Calculated properties

Formula & Space group & Case & Method & Remark & Principal ²⁹Si hyperfine value (smallest in size) [MHz] & Principal ²⁹Si hyperfine value (middle in size) [MHz] & Principal ²⁹Si hyperfine value (largest in size) [MHz] \\
\hline
diamond cubic silicon & Fd$\bar{3}$m, no. 227 & S$_{\mathrm{Si}}$–F$_{\mathrm{i}}$ center, charge 0, spin 1/2, about Cs symmetry, nucleus: Si with 1 S at 2.31 Å and 3 Si at 2.33 to 2.36 Å, with the most spin, mean of 2 alike & HSE06 & probably depends on the cell's size; sensitive to the k-mesh; the isotropic part lacks core polarization & -1.35 & -1.47 & -20.6 \\